Calculated properties

Formula & Space group & Case & Theory & Remark & Result \\
\hline
PdCuO2 & R-3m & - & DFT (r2SCAN) & - & cell length a 2.928 angstrom; unit-cell edge length c 17.92 angstrom; mass density 7.563 g/cm^3; average nearest-neighbor distance ⟨dNN⟩ 1.960 angstrom; average distance d_avg from Pd to the 2 nearest atoms 1.953 angstrom \\
Tl2SeI4 & I4/mmm & - & hybrid DFT (HSE06) & - & electron effective mass m* 0.47 m_e \\
Y5Si3 & P63/mcm & Ag substituting for Y (8-fold site), 1 in 30 & r2SCAN+rVV10 & - & density of states within about 0.4 eV of the Fermi energy 0.549 states/eV per atom \\
M-YTaO4 & - & Br_O center (3-fold site), site fraction 1/16 & OFR2 & doubtful: differences from other cells or methods may come from unequal k-meshes, smearings or other settings & maximum local spin moment 0.462 Bohr magnetons \\